PBEsol gives the Ni-Au-In compound NiAu$_2$In [P4/mmm] an elastic constant C13 of 140.8 GPa, an elastic constant C33 of 185.0 GPa, an elastic constant C44 of 44.56 GPa, a Drude plasma energy (mean over directions) of 5.873 eV, a Drude plasma energy (in the basal plane) of 6.279 eV and a Drude plasma energy (along c) of 4.962 eV.
PBEsol predicts that La$_2$SbSe [P4/mmm] has an elastic constant C13 of 15.37 GPa, an elastic constant C33 of 170.9 GPa, an elastic constant C44 of 19.80 GPa, a Drude plasma energy (mean over directions) of 3.769 eV, a Drude plasma energy (in the basal plane) of 3.691 eV and a Drude plasma energy (along c) of 3.921 eV.
PBEsol predicts that TiIr2In [P4/mmm] has an elastic constant C13 of 180.8 GPa, an elastic constant C33 of 348.8 GPa, an elastic constant C44 of 95.09 GPa, a Drude plasma energy (mean over directions) of 4.087 eV, a Drude plasma energy (in the basal plane) of 2.058 eV and a Drude plasma energy (along c) of 6.452 eV.
LDA+SOC predicts that francium cesium hydride (Fr$_2$CsH$_3$) [I4/mmm] has an elastic constant C13 of 1.02 GPa, an elastic constant C33 of 33.86 GPa, an elastic constant C44 of 4.86 GPa, a Poisson's ratio (Hill average) of 0.223, a longitudinal speed of sound in a polycrystal of 2.032 km/s and a transverse speed of sound in a polycrystal of 1.213 km/s.
HISS gives gadolinium silver oxide (GdAgO) [P4/nmm] an elastic constant C13 of 35.37 GPa, an elastic constant C33 of 94.27 GPa, an elastic constant C44 of 13.69 GPa, a largest spin moment on one atom of 6.930 μB, a Poisson's ratio (Hill average) of 0.307 and a longitudinal speed of sound in a polycrystal of 3.638 km/s.
HSE06 predicts that the Ba-Zn-Ga compound BaZnGa [P$\bar{6}$m2] has an elastic constant C13 of 20.10 GPa, an elastic constant C33 of 50.56 GPa, an elastic constant C44 of 13.93 GPa, a Poisson's ratio (Hill average) of 0.339, a longitudinal speed of sound in a polycrystal of 3.070 km/s and a transverse speed of sound in a polycrystal of 1.516 km/s.
PBEsol predicts that Al$_5$NP$_4$ [I$\bar{4}$] has an elastic constant C13 of 79.78 GPa, an elastic constant C33 of 147.0 GPa, an elastic constant C44 of 70.89 GPa, a Poisson's ratio (Hill average) of 0.279, a Vickers hardness (empirical estimate) of 7.962 GPa and a longitudinal speed of sound in a polycrystal of 8.241 km/s.
PBEsol predicts that the Ba-La compound Ba$_3$La [I4/mmm] has an elastic constant C13 of 8.58 GPa, an elastic constant C33 of 17.05 GPa, an elastic constant C44 of 13.68 GPa, a Poisson's ratio (Hill average) of 0.200, a longitudinal speed of sound in a polycrystal of 2.189 km/s and a transverse speed of sound in a polycrystal of 1.340 km/s.
PBEsol predicts that tantalum gallium carbide (Ta$_2$GaC) [R3m] has an elastic constant C13 of 148.3 GPa, an elastic constant C33 of 337.2 GPa, an elastic constant C44 of 148.4 GPa, a Poisson's ratio (Hill average) of 0.250, a longitudinal speed of sound in a polycrystal of 5.374 km/s and a transverse speed of sound in a polycrystal of 3.102 km/s.
SG4 gives sodium copper carbide (NaCuC$_2$) [P4/mmm] an elastic constant C13 of 3.20 GPa, an elastic constant C33 of 452.7 GPa, an elastic constant C44 of 3.25 GPa and a Poisson's ratio (Hill average) of 0.281.
PBEsol gives the Ru-Pt-Zn compound RuPt$_2$Zn [P4/mmm] an elastic constant C13 of 205.8 GPa, an elastic constant C33 of 329.9 GPa, an elastic constant C44 of 109.6 GPa, a Drude plasma energy (mean over directions) of 5.682 eV, a Drude plasma energy (in the basal plane) of 5.554 eV and a Drude plasma energy (along c) of 5.928 eV.
GAM predicts that Ca$_2$BiIO$_6$ [R3] has an elastic constant C13 of 29.80 GPa, an elastic constant C33 of 75.28 GPa, an elastic constant C44 of 25.81 GPa, a Poisson's ratio (Hill average) of 0.284, a longitudinal speed of sound in a polycrystal of 4.236 km/s and a transverse speed of sound in a polycrystal of 2.325 km/s.
HSE06 predicts that the Ag-Ni-Ga-Al compound AgNiGaAl [P4mm] has an elastic constant C13 of 99.86 GPa, an elastic constant C33 of 119.3 GPa, an elastic constant C44 of 45.66 GPa, a Poisson's ratio (Hill average) of 0.341, a longitudinal speed of sound in a polycrystal of 4.678 km/s and a transverse speed of sound in a polycrystal of 2.297 km/s.
PBEsol gives ordered Hg$_{0.5}$Mg$_{0.5}$S [P3m1] an elastic constant C13 of 42.45 GPa, an elastic constant C33 of 88.84 GPa, an elastic constant C44 of 13.73 GPa, a Poisson's ratio (Hill average) of 0.374, a longitudinal speed of sound in a polycrystal of 4.004 km/s and a transverse speed of sound in a polycrystal of 1.797 km/s.
HSE06 predicts that GaGeSb$_2$ [R$\bar{3}$m] has an elastic constant C13 of 50.78 GPa, an elastic constant C33 of 93.99 GPa, an elastic constant C44 of 42.91 GPa, a Poisson's ratio (Hill average) of 0.300, a longitudinal speed of sound in a polycrystal of 3.978 km/s and a transverse speed of sound in a polycrystal of 2.124 km/s.
PBEsol gives the Ru-Ni-Cu compound RuNi$_2$Cu [P$\bar{6}$m2] an elastic constant C13 of 152.1 GPa, an elastic constant C33 of 377.9 GPa, an elastic constant C44 of 76.86 GPa, a Poisson's ratio (Hill average) of 0.324, a longitudinal speed of sound in a polycrystal of 5.916 km/s and a transverse speed of sound in a polycrystal of 3.019 km/s.
r2SCAN predicts that infinite-layer SrCuO2 [P4/mmm] has an elastic constant C13 of 48.35 GPa, an elastic constant C33 of 180.5 GPa, an elastic constant C44 of 55.37 GPa, a Poisson's ratio (Hill average) of 0.251, a longitudinal speed of sound in a polycrystal of 6.222 km/s and a transverse speed of sound in a polycrystal of 3.588 km/s.
PBEsol predicts that Li6S2Se [I4/mmm] has an elastic constant C13 of 19.84 GPa, an elastic constant C33 of 79.79 GPa, an elastic constant C44 of 31.74 GPa, a Poisson's ratio (Hill average) of 0.191, a longitudinal speed of sound in a polycrystal of 6.143 km/s and a transverse speed of sound in a polycrystal of 3.798 km/s.
rev-vdW-DF2 gives niobium ruthenium germanide (NbRuGe) [P$\bar{6}$m2] an elastic constant C13 of 94.15 GPa, an elastic constant C33 of 359.5 GPa, an elastic constant C44 of 61.53 GPa, a Poisson's ratio (Hill average) of 0.325, a longitudinal speed of sound in a polycrystal of 5.818 km/s and a transverse speed of sound in a polycrystal of 2.964 km/s.
r2SCAN predicts that magnesium molybdenum bromide (MgMoBr$_6$) [R$\bar{3}$] has an elastic constant C13 of 18.32 GPa, an elastic constant C33 of 61.04 GPa, an elastic constant C44 of 20.79 GPa, a largest spin moment on one atom of 1.751 μB, a Poisson's ratio (Hill average) of 0.229 and a longitudinal speed of sound in a polycrystal of 3.394 km/s.
PBEsol gives HgZnSi$_2$P$_4$ [I$\bar{4}$] an elastic constant C13 of 68.26 GPa, an elastic constant C33 of 129.6 GPa, an elastic constant C44 of 63.32 GPa, a Poisson's ratio (Hill average) of 0.269, a longitudinal speed of sound in a polycrystal of 5.723 km/s and a transverse speed of sound in a polycrystal of 3.218 km/s.
HSE12 predicts that lanthanum palladium telluride (LaPdTe) [P$\bar{6}$m2] has an elastic constant C13 of 50.37 GPa, an elastic constant C33 of 98.31 GPa, an elastic constant C44 of 47.16 GPa, a Poisson's ratio (Hill average) of 0.292, a longitudinal speed of sound in a polycrystal of 4.122 km/s and a transverse speed of sound in a polycrystal of 2.233 km/s.
PBEsol gives HfTi$_2$SiC$_4$ [P3m1] an elastic constant C13 of 134.3 GPa, an elastic constant C33 of 208.2 GPa, an elastic constant C44 of 49.83 GPa, a Poisson's ratio (Hill average) of 0.352, a longitudinal speed of sound in a polycrystal of 6.588 km/s and a transverse speed of sound in a polycrystal of 3.147 km/s.
PBEsol predicts that rubidium cadmium oxide (Rb$_2$CdO$_2$) [I4/mmm] has an elastic constant C13 of 22.20 GPa, an elastic constant C33 of 77.83 GPa, an elastic constant C44 of 8.15 GPa, a Poisson's ratio (Hill average) of 0.315, a longitudinal speed of sound in a polycrystal of 3.177 km/s and a transverse speed of sound in a polycrystal of 1.651 km/s.
r2SCAN predicts that CdGeIn4O8 [R3m] has an elastic constant C13 of 88.05 GPa, an elastic constant C33 of 110.3 GPa, an elastic constant C44 of 17.75 GPa, a Poisson's ratio (Hill average) of 0.400, a longitudinal speed of sound in a polycrystal of 4.695 km/s and a transverse speed of sound in a polycrystal of 1.918 km/s.
PBEsol predicts that Sr3FeNb2O9 [P-3m1] has an elastic constant C13 of 112.4 GPa, an elastic constant C33 of 270.0 GPa, an elastic constant C44 of 76.87 GPa, a largest spin moment on one atom of 3.574 μB, a Poisson's ratio (Hill average) of 0.296 and a longitudinal speed of sound in a polycrystal of 6.875 km/s.
LDA predicts that the Ti-Ag compound TiAg$_2$ [P6/mmm] has an elastic constant C13 of 64.67 GPa, an elastic constant C33 of 314.5 GPa, an elastic constant C44 of 23.85 GPa, a Poisson's ratio (Hill average) of 0.357, a longitudinal speed of sound in a polycrystal of 4.772 km/s and a transverse speed of sound in a polycrystal of 2.253 km/s.
PBEsol gives CsKRb$_2$Mg$_4$P$_4$ [I4mm] an elastic constant C13 of 15.33 GPa, an elastic constant C33 of 30.89 GPa, an elastic constant C44 of 14.11 GPa, a Poisson's ratio (Hill average) of 0.209, a longitudinal speed of sound in a polycrystal of 4.196 km/s and a transverse speed of sound in a polycrystal of 2.545 km/s.
PBEsol predicts that the Hf-Sn compound Hf$_2$Sn [I4/mmm] has an elastic constant C13 of 83.01 GPa, an elastic constant C33 of 189.3 GPa, an elastic constant C44 of 93.23 GPa, a Drude plasma energy (mean over directions) of 2.852 eV, a Drude plasma energy (in the basal plane) of 2.425 eV and a Drude plasma energy (along c) of 3.556 eV.
PBEsol gives zinc tin selenide (Zn$_2$SnSe$_4$) [I$\bar{4}$] an elastic constant C13 of 28.10 GPa, an elastic constant C33 of 56.35 GPa, an elastic constant C44 of 29.20 GPa, a Poisson's ratio (Hill average) of 0.259, a longitudinal speed of sound in a polycrystal of 3.561 km/s and a transverse speed of sound in a polycrystal of 2.030 km/s.
HSE06 gives the Ni-Pt-Mn compound Ni$_2$PtMn [P4/mmm] an elastic constant C13 of 111.2 GPa, an elastic constant C33 of 192.3 GPa, an elastic constant C44 of 86.93 GPa, a largest spin moment on one atom of 4.225 μB, a Poisson's ratio (Hill average) of 0.307 and a longitudinal speed of sound in a polycrystal of 4.581 km/s.
PBEsol predicts that SrZrO$_2$Se [P4mm] has an elastic constant C13 of 70.71 GPa, an elastic constant C33 of 94.88 GPa, an elastic constant C44 of 23.58 GPa, a Poisson's ratio (Hill average) of 0.323, a longitudinal speed of sound in a polycrystal of 5.303 km/s and a transverse speed of sound in a polycrystal of 2.714 km/s.